DFT results

| Compound | Symmetry | Case | Method | Remark | Result |
|---|---|---|---|---|---|
| wurtzite BeO | P63mc, #186 | P(Be), charge +1, no free-carrier scattering, 1e20 defects/cm³ | HSE06 (partly with r2SCAN force constants) + T-matrix and Boltzmann transport | the same calculation in r2SCAN missed its lab check on dopants that give free carriers; the defect's scattering is probably a little low; from a small supercell, whose images affect the defect strongly | lattice thermal conductivity at 300 K (perpendicular to c) 118 W/(m K); lattice thermal conductivity at 300 K (along c) 123 W/(m K) |
| RuSi | Pm-3m, #221 | Sn(Si) | PBEsol on r2SCAN geometries | not checked against measurements | solution energy (against bulk Sn and bulk Si) 2.37 eV |
| O in-diffusion at Si-terminated ZrSi2(021) | - | axes c < a < b, the most weakly bound atom of an adsorbed layer of 4.9 O atoms/nm² (3 per cell), with the others left on the surface, from its most stable site on the surface to that up to 2.58 Å deep | rev-vdW-DF2 + harmonic transition-state theory | not checked against measurements | log10 of the rate constant in s⁻¹ (200 °C) -5.1; log10 of the rate constant in s⁻¹ (300 °C) -2.0; log10 of the rate constant in s⁻¹ (400 °C) 0.3 |
| H* elimination from adsorbed Ni(iPr-amd)2 to give Ni(CH3CH(CH3)NC(CH3)NC(CH3)CH3)(iPr-amd)* on Al/Ni-terminated NiAl(110) precovered with 1.8 CH3CH(CH2)CH3/nm² | - | 1.64 nm² cell, iPr-amd: N,N'-diisopropylacetamidinate | harmonic transition-state theory on optB88-vdW//rev-vdW-DF2 | the same calculation in rev-vdW-DF2 missed its lab check on clean surfaces' barriers; any barrier to entering the layer is left out; may be too fast, as any rise to the separated fragments isn't counted | log10 of the reaction probability per collision from the gas (300 °C, if the layer doesn't block it) -0.1 |
| Mo | Im-3m, #229 | (100) cleavage with Y replacing Mo atoms at the fracture plane, 2.52 Y per nm² or 1 per 4 primitive cells of the plane, neutral cell, cut between atomic planes 1.58 Å apart | PBEsol on rescaled r2SCAN geometries | the same calculation in r2SCAN missed its lab check; may be of another magnetic state | change in the relaxed work of separation per Y atom (its segregation energy from the crystal to the new surface, negative if it embrittles) -3.38 eV; relative change in the relaxed work of separation (from the pure crystal's) -19.5 % |
| hydroxyl-covered monoclinic ZrO2(-111) with a bridging OH density of 4.5 × 10¹⁴ cm⁻² | - | N atom (in C4H11N2Zr; bonded to 2 C and Zr, and to Zr of the surface) of the adsorbed product of the step O-Zr(NMe2)3* → O-Zr(NMe2)(NMeCH2)* + HNMe2 (earlier: Zr(NMe2)4 binds at O-H and loses NMe2 as HNMe2), coverage 0.75 per nm² | HSE06 ΔSCF on r2SCAN+rVV10 geometries | its lab check passed, but had no case like this; the product may have lower forms | core-level N 1s binding energy (from the vacuum level of the adsorbate-free surface, calibrated to one measured line) 402.69 eV |
| amorphous In-Ga oxide (In:Ga = 1:2) | - | Ga atom (bonded to 4 O at 1.86 to 1.94 Å), defect-free, quenched sample 6 | r2SCAN with semicore states | such values missed their lab check; a learned potential made the glass | quadrupole coupling C_Q of ⁷¹Ga 16.4 MHz |
| the reactant complex of the gas-phase protolysis MoHCp2I + HI → MoCp2I2 + H2 | - | singlet | PW6B95-D3(BJ)//ωB97X-D3(BJ) | not checked against measurements | enthalpy at 298 K relative to the separated reactants -22.0 kJ/mol |
| a single Pb adatom on Cu(100) | - | - | transition-state theory on RPBE with r2SCAN+rVV10's prefactor | the same calculation in r2SCAN+rVV10 missed its lab check on barriers | rate per path of hopping in the easiest direction (25 °C) 8.5e+06 s⁻¹; rate per path of hopping in the easiest direction (100 °C) 9.6e+07 s⁻¹; rate per path of hopping in the easiest direction (250 °C) 1.5e+09 s⁻¹; rate per path of hopping in the easiest direction (400 °C) 6.9e+09 s⁻¹ |
| Hf0.5Zr0.5O2:(Sc,Mo) in the polar Pca2₁ phase, on 12.5% and 6.25% of cation sites respectively | - | stress-free, one quasi-random Hf13Zr13Sc4Mo2O64 cell, uniform polarization reversal with the polar and spacer layers swapping roles | r2SCAN+rVV10 | this method missed its lab check; another path to the same state is lower; real films switch at far lower fields | intrinsic coercive field from the path's steepest slope (forward) 10.9 MV/cm; intrinsic coercive field from the path's steepest slope (backward) 12.8 MV/cm |
| W | Pm-3n, #223 | vacancy-assisted Pd migration, on W's site, paired with a vacancy of W | optB86b-vdW on r2SCAN geometries | not checked against measurements | migration barrier (in all three dimensions) 3.10 eV; top of the highest hop in which the guest moves (above the lowest guest-vacancy pair) 2.34 eV; solute-vacancy binding energy (positive if they attract) 0.28 eV |
| Ta2N | P-31m, #162 | vacancy-assisted La migration, on Ta's site, paired with a vacancy of Ta | RPBE on r2SCAN geometries | not checked against measurements; activation energies built on it missed their lab check | migration barrier (within the (001) plane) 3.98 eV; upper bound on the migration barrier (in all three dimensions) 4.34 eV; top of the highest hop in which the guest moves (above the lowest guest-vacancy pair) 4.02 eV |
| amorphous In-Ga-Zn oxide (In:Ga:Zn = 10:1:1) | - | O atom (bonded to 3 In; 3.80 Å from the defect) at an O vacancy holding one H (charge +1; as H on metal; the missing O was bonded to 1 In, 1 Ga and 1 Zn; nearest metals Ga at 1.8 Å, Zn at 2.0 Å, In at 2.2 Å, In at 3.3 Å and In at 3.7 Å) | r²SCAN | not checked against measurements; a learned potential made the glass; the structure isn't a minimum in HSE06; without the cell's charged background, about 0.2 eV higher per unit of positive charge; with the core hole its sign may differ | initial-state O 1s binding-energy shift (relative to its element's mean in the defect-free film) -0.86 eV; initial-state O 1s binding-energy shift (relative to the same atom without the defect) 0.05 eV |
| rutile GeO2 | P42/mnm, #136 | (Si(Ge) + N(O)) complex, charge 0, spin 1/2, about C2v symmetry, nucleus: Si with 5 O at 1.80 to 1.81 Å and 1 N at 1.89 Å, part of the defect, 1.89 Å from the atom with the most spin | PBEsol on HSE06 geometries | the isotropic part lacks core polarization | isotropic ²⁹Si hyperfine coupling a 25.1 MHz; axial ²⁹Si hyperfine coupling b (A∥ = a + 2b) 0.01 MHz |
| corundum (Al2O3) | - | (Zn(Al) + Y(Al)) complex, charge +2, spin 3/2, about C1 symmetry | HSE | the ground state is unsure | net spin on all the Al atoms -0.06 electrons; net spin on all the O atoms 3.03 electrons; net spin on all the Y atoms 0.01 electrons; net spin on all the Zn atoms 0.02 electrons |
| AlN | - | (Sc(Al) + Be(Al)) complex, charge 0, spin 1/2, about C1 symmetry, nucleus: N with 3 Al at 1.88 to 1.89 Å, with the most spin | PBEsol on HSE06 geometries | - | isotropic ¹⁴N hyperfine coupling a 15.7 MHz; axial ¹⁴N hyperfine coupling b (A∥ = a + 2b) 28.2 MHz; quadrupole coupling eQVzz/h of ¹⁴N 4.52 MHz; net spin on the atom (in its Voronoi cell) 0.613 electrons |